Computed values

We ran r²SCAN+rVV10 on YTeCl [Pmmn, No. 59] and found that its density is 4.24 g/cm³, its energy above competing phases is 40 meV/atom and its cohesive energy is 4.81 eV/atom.